Simulation summary

| crystal | symmetry | theory | min. optical phonon freq. at Γ (imag. as negative) [cm^-1] |
|---|---|---|---|
| C<sub>3</sub>F<sub>6</sub> | P-1, #2 | r2SCAN+D3(BJ) | 35.68 |